Crystal; System; Functional; Remark; Result
C(ads) as an atomic adsorbate on Si-terminated NiSi2(111); -; r²SCAN+rVV10//rev-vdW-DF2; the same calculation in rev-vdW-DF2 missed its lab check; energy of formation from CH4(g) and H2(g) 3.69 eV
the second transition state in the aqueous cleavage of the Ga-O bond of Ga(OH)2(H2O)-OGa(OH)2(H2O) (a cluster model of Ga2O3) by acetic acid; "3 further explicit waters, etchant at 1 mol/L, a path on which the metal first binds the new group; at this point: Ga-O breaks"; B3LYP-D4/C-PCM; -; "Ga–O(leaving group) distance 2.916 Å; magnitude of the imaginary wavenumber 80 cm-1"
Pbcn-phase HfO2 with Zn substituting 9.38% of the cations, compensated by O vacancies at 4.69% of O sites; stress-free, one quasi-random Hf29Zn3O61 cell; r²SCAN+rVV10; not checked against measurements; "smallest pseudocubic lattice constant 4.916 Å; length of the middle pseudocubic axis 5.195 Å; length of the longest pseudocubic cell edge 5.670 Å"
gaseous W(iPr)F5; name: pentafluoro(isopropyl)tungsten; PBE0-D3(BJ)//ωB97X-D3(BJ); "not checked against measurements; DFT may falsely share the charge between the ion's pieces"; AIE (cation is a loosely bound fragment complex) 8.73 eV